Simulation summary

In-Sn-Bi compound InSn3Bi (P21/m), (100)-oriented surface, 7.7 Å slab
functional: HSE06
remark: doubtful
near-Fermi-level density of states (DOS, window half-width ≈ 0.2 eV): 0.438 states/eV per atom

La-Pt-Pd-Ga compound LaPtPdGa2 (P4/nmm), (100)-oriented surface, 4.3 Å slab
functional: mBEEF
electron work function: 3.22 eV

Nb-W-Mo compound NbWMo (C2/m), (110)-oriented surface, 7.8 Å slab
functional: HSE06
calculated bandgap energy: 0.00 eV

CuCd2GaS4 (copper cadmium gallium sulfide) (Cm)
functional: LDA
calculated bandgap energy: 0.00 eV

ordered Mg0.625Zn0.375 (P63/mcm)
functional: LDA
near-Fermi-level density of states (DOS, window half-width ≈ 0.4 eV): 0.356 states/eV per atom

La-Zn compound LaZn4 (Cmcm)
functional: r²SCAN+SOC
near-Fermi-level density of states (DOS, window half-width ≈ 0.4 eV): 0.558 states/eV per atom

ZrPdCuIn (F-43m)
functional: r²SCAN
unit cell dimension a: 6.497 Å
D_calc: 9.106 g/cm3
average nearest-neighbor distance ⟨d_NN⟩: 2.813 Å
average distance from Zr to its 8 nearest neighbors: 2.813 Å

AsSe2 (C2/m), sheet, number of layers: 1
functional: HSE12s
calculated bandgap energy: 1.42 eV

CsMgTlCl6 (P312)
functional: PBEsol
ΔH_f: -1.47 eV per atom

Ba-Cu compound BaCu (R-3m)
functional: BEEF-vdW
near-Fermi-level density of states (DOS, window half-width ≈ 0.4 eV): 0.794 states/eV per atom

Ga3AsSb2 (Pmm2), neutral Ga vacancy (site 3 of 4), 24-atom cell, from the pure elements
functional: LDA
remark: doubtful: it includes the strain energy of another functional's geometry
energy of formation: 2.47 eV

Cu2CoBr4 (copper cobalt bromide) (I-42m), (101)-oriented surface, 9.9 Å slab
functional: PBEsol
electron affinity χ: 4.92 eV